DFT results

Calculations on NaCdCl₃ in Pm3̄m with DFT (PBEsol) yield a conduction-band effective mass of 0.24 m_e.
Calculations on ordered CsSnBr₀.₅Cl₂.₅ in Cm with DFT (PBEsol) yield a conduction-band effective mass of 0.88 m_e.
Calculations on Ag2ZnSnS2Te2 in Fmm2 with HSE06 hybrid DFT (remark: doubtful: the gap is so narrow that the bands may be inverted) yield a conduction-band effective mass of 0.11 m_e.
With DFT-LDA, we obtain for Ra₂ScBiO₆ in Fm3̄m (remark: doubtful) a conduction-band effective mass of 0.52 m_e.